cubic Cd3 Hg1 Se4 in P-43m / r2SCAN+rVV10 / lattice contribution to the thermal conductivity at 300 K, maximized over direction (Boltzmann equation, r2SCAN functional) 1.19 W/(m K)